Simulation summary

NH2/NH-terminated amorphous Si3N4 (4.3 NH2/nm², 4.3 NH/nm²), bis(acetylacetonato)dicarbonylruthenium adsorbed, simulation cell cross-section 2.33 nm² by ωB97M-V//r2SCAN+rVV10 (remark: not checked against measurements; one patch of a glass that a learned potential made; the slab has a lower form) -> non-dissociative adsorption energy (negative if bound) -1.18 eV
clean c-TaN(100), distorted, reaction HfCp2Cl2 → Hf(C5H5)2Cl* + Cl* (HfCp2Cl2 = dichlorobis(cyclopentadienyl)hafnium), at a gas pressure of 10 Pa, in a 1.54 nm² simulation cell by transition-state theory on optB88-vdW//r2SCAN+rVV10 (remark: r2SCAN+rVV10 missed its lab check on sticking probabilities; a structure isn't fully relaxed; its electronic state is in doubt; the ideal slab's distortion is peculiar to this cell; the product can fall back, so it assumes a further step that takes 1 s) -> log₁₀ of the net reaction rate per surface site (s⁻¹) at 150 °C, side reactions ignored 2.0, log₁₀ of the net reaction rate per surface site (s⁻¹) at 250 °C, side reactions ignored 1.6, log₁₀ of the net reaction rate per surface site (s⁻¹) at 350 °C, side reactions ignored 1.4, log₁₀ of the net reaction rate per surface site (s⁻¹) at 450 °C, side reactions ignored 1.2
W native oxide, modeled as a-WO3 with 4.1 OH/nm², reaction O-H* + HfCl4 → O-HfCl3* + HCl at a full inhibitor layer of 3-hexyne (bound by hexyne + H* → C6H11*; 2.7 per nm²), simulation cell cross-section 1.46 nm² by r2SCAN+rVV10 (remark: not checked against measurements; from a constrained structure, not a true saddle; one patch of a glass that a learned potential made; the products lie above the transition state) -> apparent activation energy relative to the separated reactants 0.51 eV, shift of the transition-state energy by the inhibitor, inhibited less uninhibited surface, each at its best site 1.33 eV
bare W-terminated (0001) surface of WC, tricarbonyl(2,3-dimethylbutadiene)ruthenium adsorbed, simulation cell cross-section 0.88 nm² by transition-state theory on r2SCAN+rVV10 (remark: not checked against measurements) -> E_a(molecular desorption, 250 °C) in the Arrhenius rate law 5.61 eV, log10 of the prefactor of molecular desorption in s⁻¹ at 250 °C 21.7, lg(k_des/s⁻¹), molecular desorption, T = 150 °C -45.1, lg(k_des/s⁻¹), molecular desorption, T = 250 °C -32.3, lg(k_des/s⁻¹), molecular desorption, T = 350 °C -23.6, lg(k_des/s⁻¹), molecular desorption, T = 450 °C -17.4
bare TiN(100), reaction [C6H9]* + RuO4 → [C6H9]O2RuO2* at a full inhibitor layer of 1-hexyne (bound by BuCCH → C6H9* + ½ H2; 5.6 per nm²), 1.78 nm² cell by rev-vdW-DF2//r2SCAN+rVV10 (remark: not checked against measurements; other bonds change too) -> reaction energy before product desorption, relative to the separated reactants -5.53 eV
clean (0001) surface of ruthenium, bis(cyclopentadienyl)dimethylhafnium adsorbed on a full inhibitor layer of butanal (bound by butanal → C4H7O* + ½ H2; 3.8 per nm²), simulation cell cross-section 1.57 nm² by transition-state theory on optB88-vdW//r2SCAN+rVV10 (remark: not checked against measurements; with estimated vibrations) -> E_a(molecular desorption, 250 °C) in the Arrhenius rate law 0.75 eV, lg(k_des/s⁻¹), molecular desorption, T = 150 °C 8.8, lg(k_des/s⁻¹), molecular desorption, T = 250 °C 10.6, lg(k_des/s⁻¹), molecular desorption, T = 350 °C 11.7
O-precovered Mo(110) (θ = 0.5 ML, threefold hollows, 2×1 structure), bis(ethylcyclopentadienyl)ruthenium adsorbed on a full inhibitor layer of (dimethylamino)trimethylsilane (bound by SiMe3(NMe2) → SiC3H9* + C2H6N*; 1.1 per nm²), simulation cell cross-section 1.82 nm² by r2SCAN+rVV10 -> minimum H(molecule)–O(surface) distance 2.22 Å, precursor Ru height relative to the top of the undisturbed layer (highest heavy atom) 1.5 Å, Bader charge of the adsorbate 0.01 e
hydroxylated hexagonal La2O3(0001) (10.0 OH/nm²), reaction HfCl4 → HfCl3* + Cl* at a full inhibitor layer of aniline (bound by aniline + OH* → C6H6N* + H2O; 3.3 per nm²), less one molecule per cell,, simulation cell cross-section 1.20 nm² by HSE06-D3(BJ)//r2SCAN+rVV10 (remark: not checked against measurements; other bonds change too; the inhibitors move aside, over an unknown barrier; the slab has a lower form; the surface has many forms, and lower ones may exist) -> reaction energy before product desorption, relative to the separated reactants -2.60 eV
clean (110) surface of tungsten, HfI4 adsorbed on a full inhibitor layer of butanethiol (bound by BuSH → C4H9S* + ½ H2; 6.1 per nm²), less one molecule per cell,, at a gas pressure of 10 Pa, in a 1.48 nm² simulation cell by transition-state theory on optB88-vdW//r2SCAN+rVV10 (remark: not checked against measurements; the reference layer relaxed to a lower form; with estimated vibrations) -> log10 θ_eq of the intact molecule at 250 °C, neglecting reactions -7.9
a-Al2O3 slab with 7.2 surface OH per nm², reaction O-[C3H9Si]* + MoO2(acac)2 → O-MoO(acac)2(O[C3H9Si])* (MoO2(acac)2 = bis(acetylacetonato)dioxomolybdenum) at a full inhibitor layer of (dimethylamino)trimethylsilane (bound by SiMe3(NMe2) + H* → SiC3H9* + C2H7N; 2.7 per nm²), at a gas pressure of 10 Pa, in a 1.11 nm² simulation cell by transition-state theory on HSE06-D3(BJ)//r2SCAN+rVV10 (remark: not checked against measurements; one patch of a glass that a learned potential made; the slab has a lower form; with estimated vibrations) -> base-10 logarithm of the unimolecular rate constant from the adsorbed state in s⁻¹ at 250 °C -9.8
a-HfO2 slab with 6.7 surface OH per nm², reaction [C2H3O2]* + HfCp(OMe)3 → OMe* + [C2H3O2]Hf(C5H5)(OMe)2* (HfCp(OMe)3 = (cyclopentadienyl)trimethoxohafnium) at a full inhibitor layer of acetic acid (bound by AcOH + OH* → C2H3O2* + H2O; 6.7 per nm²), less one molecule per cell,, at a gas pressure of 10 Pa, in a 1.19 nm² simulation cell by transition-state theory on rev-vdW-DF2//r2SCAN+rVV10 (remark: not checked against measurements; a higher saddle may lie on the way; an unconfirmed saddle; one patch of a glass that a learned potential made; with estimated vibrations) -> log₁₀ of the net reaction rate per surface site (s⁻¹) at 150 °C, side reactions ignored -15.4, log₁₀ of the net reaction rate per surface site (s⁻¹) at 250 °C, side reactions ignored -13.9, log₁₀ of the net reaction rate per surface site (s⁻¹) at 350 °C, side reactions ignored -12.9
a-SiO2 slab with 4.1 surface OH per nm², reaction O-H* + MoCl5 → O-MoCl4* + HCl at a full inhibitor layer of benzoic acid (bound by PhCOOH + OH* → C7H5O2* + H2O; 3.4 per nm²), simulation cell cross-section 1.45 nm² by r2SCAN+rVV10 (remark: not checked against measurements; a higher saddle may lie on the way; one patch of a glass that a learned potential made; the slab has a lower form) -> apparent activation energy relative to the separated reactants 2.33 eV, activation barrier relative to the adsorbed state 3.05 eV, shift of the transition-state energy by the inhibitor, inhibited less uninhibited surface, each at its best site 2.75 eV
amorphous Si2N2O with 1.7 NH2, 3.4 OH and 3.4 NH per nm², reaction N-H* + Ru(EtCp)2 → N-Ru(EtCp)* + EtCpH (Ru(EtCp)2 = bis(ethylcyclopentadienyl)ruthenium) at a full inhibitor layer of (dimethylamino)trimethylsilane (bound by SiMe3(NMe2) + H* → SiC3H9* + C2H7N; 2.5 per nm²), less one molecule per cell,, 1.18 nm² cell by r2SCAN+rVV10 (remark: not checked against measurements; its edge-sharing tetrahedra may be unusually reactive; one patch of a glass that a learned potential made; the slab has a lower form) -> apparent activation energy relative to the separated reactants 2.09 eV, activation barrier relative to the adsorbed state 2.86 eV, shift of the transition-state energy by the inhibitor, inhibited less uninhibited surface, each at its best site 0.82 eV, reaction energy before product desorption, relative to the separated reactants 1.66 eV, reaction energy between isolated reactants and isolated products 2.51 eV
amorphous MoO3 surface bearing 4.1 OH groups per square nanometer, a model of the native oxide on Mo metal, reaction [C4H12NSi]* + Ru(tmm)(CO)3 → [C4H12NSi]Ru(tmm)(CO)2* + CO (Ru(tmm)(CO)3 = tricarbonyl(trimethylenemethane)ruthenium) at a full inhibitor layer of bis(dimethylamino)dimethylsilane (bound by SiMe2(NMe2)2 + H* → SiC4H12N* + C2H7N; 2.0 per nm²), at a gas pressure of 10 Pa, in a 1.46 nm² simulation cell by transition-state theory on r2SCAN+rVV10 (remark: not checked against measurements; an unconfirmed saddle; one patch of a glass that a learned potential made; with estimated vibrations) -> Arrhenius activation energy for reaction from the adsorbed state (250 °C) 1.77 eV, log10 of the forward prefactor in s⁻¹ at 250 °C, with the adsorbed state as the initial state 13.2, base-10 logarithm of the unimolecular rate constant from the adsorbed state in s⁻¹ at 250 °C -3.9, log10 of the reverse rate constant in s⁻¹ at 250 °C 3.9, log10 γ (γ = reaction probability per collision) at 250 °C -17.1
disordered RuO2 layer on Ru(0001), with 3.8 OH per nm² (a model of ruthenium's native oxide), reaction Ru(EtCp)2 → C14H17Ru* + H* (by C-H scission; Ru(EtCp)2 = bis(ethylcyclopentadienyl)ruthenium) at a full inhibitor layer of butylphosphonic acid (bound by BuPO3H2 + OH* → PC4H10O3* + H2O; 3.8 per nm²), less one molecule per cell,, simulation cell cross-section 1.57 nm² by r2SCAN+rVV10 (remark: not checked against measurements; a higher saddle may lie on the way; an unconfirmed saddle; one patch of a glass that a learned potential made; the reference layer relaxed to a lower form) -> activation barrier relative to the adsorbed state 2.08 eV
bare C54-phase TiSi2(001), reaction MoCl5 → MoCl4* + Cl* at a full inhibitor layer of bis(dimethylamino)dimethylsilane (bound by SiMe2(NMe2)2 → SiC4H12N* + C2H6N*; 1.3 per nm²), less one molecule per cell,, simulation cell cross-section 1.57 nm² by r2SCAN+rVV10 (remark: its electronic state is in doubt; the slab has a lower form) -> length of the reacting Mo–Cl bond in the transition-state structure 3.38 Å, length of the reacting Mo–Si bond in the transition-state structure 2.52 Å, length of the reacting Cl–Ti bond in the transition-state structure 2.36 Å
adsorbate-free (111) surface of CoSi2 whose outermost trilayer is Si-Co-Si, reaction MoO2Cl2 → MoO2Cl* + Cl* at a full inhibitor layer of aniline (bound by aniline → C6H6N* + H*; 3.6 per nm²), at a gas pressure of 10 Pa, in a 1.10 nm² simulation cell by transition-state theory on rev-vdW-DF2//r2SCAN+rVV10 (remark: not checked against measurements; from a constrained structure, not a true saddle; the inhibitors move aside, over an unknown barrier; the top may be a constrained point on the way into the layer; with estimated vibrations) -> log₁₀ of the net reaction rate per surface site (s⁻¹) at 250 °C, side reactions ignored -5.3, log₁₀ of the net reaction rate per surface site (s⁻¹) at 400 °C, side reactions ignored -5.0, log₁₀ of the net reaction rate per surface site (s⁻¹) at 550 °C, side reactions ignored -6.8
clean (111) surface of copper, reaction [C4H9S]* + Co(CO)3(NO) → [C4H9S]Co(CO)2(NO)* + CO at a full inhibitor layer of butanethiol (bound by BuSH → C4H9S* + ½ H2; 6.1 per nm²), less one molecule per cell,, at a gas pressure of 10 Pa, in a 1.48 nm² simulation cell by transition-state theory on optB88-vdW//r2SCAN+rVV10 (remark: not checked against measurements; the top may be a constrained point on the way into the layer; with estimated vibrations) -> log₁₀ of the net reaction rate per surface site (s⁻¹) at 150 °C, side reactions ignored -11.9, log₁₀ of the net reaction rate per surface site (s⁻¹) at 250 °C, side reactions ignored -9.7, log₁₀ of the net reaction rate per surface site (s⁻¹) at 350 °C, side reactions ignored -8.1
Si(110), with one H on each top Si atom, reaction Si-H* + HfCp(NMe2)3 → Si-Hf(NMe2)3* + CpH (HfCp(NMe2)3 = (cyclopentadienyl)tris(dimethylamido)hafnium), 1.25 nm² cell by optB88-vdW//r2SCAN+rVV10 (remark: not checked against measurements) -> reaction energy between isolated reactants and isolated products 0.53 eV
hydroxylated wurtzite ZnO(0001), with 5.6 bridging OH per nm², reaction [C4H9S]* + MoO2Cl2 → Cl* + [C4H9S]MoO2Cl at a full inhibitor layer of butanethiol (bound by BuSH + OH* → C4H9S* + H2O; 5.5 per nm²), less one molecule per cell,, 1.44 nm² cell, gas at 10 Pa by transition-state theory on HSE06-D3(BJ)//r2SCAN+rVV10 (remark: not checked against measurements; from a constrained structure, not a true saddle; in the adsorbed product the ligand only bridges to the surface; other bonds change too; the polar slab has an unscreened field; the separated products may be too high; the top may be a constrained point on the way into the layer; with estimated vibrations) -> log₁₀ of the net reaction rate per surface site (s⁻¹) at 250 °C, side reactions ignored -4.3, log₁₀ of the net reaction rate per surface site (s⁻¹) at 400 °C, side reactions ignored -3.7, log₁₀ of the net reaction rate per surface site (s⁻¹) at 550 °C, side reactions ignored -3.3
a-TiO2 slab with 4.1 surface OH per nm², reaction O-H* + Si(nPr)(OMe)3 → O-Si(nPr)(OMe)2* + MeOH (Si(nPr)(OMe)3 = trimethoxy(propyl)silane), at a gas pressure of 10 Pa, in a 1.46 nm² simulation cell by transition-state theory on optB88-vdW//r2SCAN+rVV10 (remark: r2SCAN+rVV10 missed its lab check on sticking probabilities; one patch of a glass that a learned potential made; the saddle covers only part of the step; the saddle may be that of another motion) -> base-10 logarithm of the unimolecular rate constant from the adsorbed state in s⁻¹ at 250 °C 6.6, log10 γ (γ = reaction probability per collision) at 250 °C -0.6
clean (0001) surface of cobalt, reaction Ru(PhEt)(Et-chd) → Ru(PhEt)* + Et-chd* (Ru(PhEt)(Et-chd) = (1-ethyl-1,4-cyclohexadiene)(ethylbenzene)ruthenium), at a gas pressure of 10 Pa, in a 1.47 nm² simulation cell by transition-state theory on rev-vdW-DF2//r2SCAN+rVV10 (remark: this method missed its lab check on sticking probabilities; crowded by its periodic images; from a constrained structure, not a true saddle; the adsorbed molecule has a nearly broken bond; with estimated vibrations) -> log₁₀ of the net reaction rate per surface site (s⁻¹) at 150 °C, side reactions ignored -1.7, log₁₀ of the net reaction rate per surface site (s⁻¹) at 250 °C, side reactions ignored 1.4, log₁₀ of the net reaction rate per surface site (s⁻¹) at 350 °C, side reactions ignored 3.4, log₁₀ of the net reaction rate per surface site (s⁻¹) at 450 °C, side reactions ignored 3.9